First-principles data

RPBE//rev-vdW-DF2 predicts that the reaction Ru(acac)2(CO)2* → Ru(acac)(CO)2* + acac* on Ru(0001) precovered with 5.0 CH3 per nm² (1.59 nm² cell, acac: acetylacetonate) (remark: the reactant is unbound in this method, so this means little) has an energy barrier for the surface reaction from the adsorbed initial state of 1.20 eV.
rev-vdW-DF2 gives the decomposition of surface-bound O2 to 2 surface-bound oxygen atoms on the Ir(100) facet (remark: this method missed its lab check; it probably has a faster way to split) an energy barrier for the surface reaction from the adsorbed initial state of 0.08 eV and an apparent activation energy relative to the gas-phase reactant of -1.92 eV.
RPBE//rev-vdW-DF2 gives the elementary step Si(CH3)3(N(C(CH3)(NCH3))(CH3))(ads) → Me-amd(ads) + Si(CH3)3(ads) on the Ni(111) surface (Me-amd: N,N'-dimethylacetamidinate) (remark: the reactant is unbound in this method, so this means little) an energy barrier for the surface reaction from the adsorbed initial state of 1.04 eV.
rev-vdW-DF2 predicts that CH3CH(CH3)CH3(ads) → CH3CH(CH2)CH3(ads) + H(ads) on Al/Cu-terminated η2-CuAl(001) in the b < c < a axis setting (remark: this method missed its lab check) has an energy barrier for the surface reaction from the adsorbed initial state of 1.42 eV and an apparent activation energy relative to the gas-phase reactant of 1.02 eV.
r2SCAN+rVV10//rev-vdW-DF2 predicts that AlCl2I* → AlClI* + Cl* on Al/Cu-terminated θ-CuAl2(101) (remark: the same calculation in rev-vdW-DF2 missed its lab check) has an energy barrier for the surface reaction from the adsorbed initial state of 0.08 eV and an apparent activation energy relative to the gas-phase reactant of -1.83 eV.
optB88-vdW//rev-vdW-DF2 predicts that the surface reaction SiH2Cl2_ad → SiHCl2_ad + H_ad on Si-terminated CoSi2(111) in the presence of 5.4 coadsorbed Co per nm² (1.12 nm² surface supercell) (remark: the same calculation in rev-vdW-DF2 missed its lab check on clean surfaces' barriers; an adsorbed state may be short-lived; it may split as it lands; the top lies below the separated reactants or products) has an energy barrier for the surface reaction from the adsorbed initial state of -0.01 eV.
RPBE//rev-vdW-DF2 gives the reaction HCOOH* → CHOH* + O* on Rh(111) precovered with 1.3 acac per nm² (1.57 nm² cell, acac: acetylacetonate) (remark: the barrier may be too high, as the path starts above the reactants' lowest state) an energy barrier for the surface reaction from the adsorbed initial state of 1.17 eV and a reverse Ea relative to isolated adsorbed products of 0.89 eV.
RPBE//rev-vdW-DF2 gives Mo(C6H6)* → Mo* + C6H6* on the Mo(321) surface (remark: an adsorbate's ring lies on the surface, and has nearly left its metal) an energy barrier for the surface reaction from the adsorbed initial state of 0.33 eV.